First-principles data

unsupported (100) nanosheet comprising 6 cationic layers of antipolar Pbca-ZrO2, indexed with a = 10.1 Å, b = 5.3 Å, c = 5.1 Å, 1 × (O → 2 F) per 27 Å² surface cell on each side
functional: one-shot HSE06 on r2SCAN+rVV10 orbitals and geometries
remark: this method missed its lab check; the k-mesh can miss a band edge
ionisation potential from the bulk valence band maximum averaged over the two faces: 9.75 eV

free-standing (011) slab of polar orthorhombic (Pca21) HfO2 with 12 cation layers, polarization along c, 1 OH⁻ adsorbed on the positive surface and 1 H⁺ on the negative surface per 37 Å² cell
functional: one-shot HSE06 on r2SCAN+rVV10 orbitals and geometries
remark: this method missed its lab check; sensitive to the arrangement of H; the k-mesh can miss a band edge
IP (bulk VBM, P⁺ surface): 8.33 eV
ionization energy from the bulk VBM at the negative polar surface: 6.84 eV

free-standing (110) slab of polar orthorhombic (Pca21) Hf0.5Zr0.5O2 with 8 cation layers, polarization along c, alternating Hf/Zr cation planes, 1×2 cell, bare surfaces
functional: r2SCAN+rVV10
remark: the same calculation in HSE06 missed its lab check; the k-mesh can miss a band edge
ionisation potential from the bulk valence band maximum averaged over the two faces: 6.16 eV